[r2SCAN molecular dynamics] pristine Si(100) in the p(2×2) buckled-dimer reconstruction after an uptake of 0.8 HF nm⁻², recoil ejection of F from the surface, PKA: outermost F with 1 F–Si bond to the surface, direction: outward normal, cell: 1.18 nm², temperature: 0 K (remark: this method missed its lab check on differences between elements' cohesive energies; from the kinematics of one elastic head-on hit from behind, so not a sputtering threshold): E_min for He ions to deliver the threshold recoil = 11.7 eV, E_min for Ne ions to deliver the threshold recoil = 6.73 eV, E_min for Ar ions to deliver the threshold recoil = 7.69 eV, E_min for Kr ions to deliver the threshold recoil = 11.2 eV, E_min for Xe ions to deliver the threshold recoil = 15.2 eV, threshold incident electron energy Eth for knock-on ejection = 55.2 keV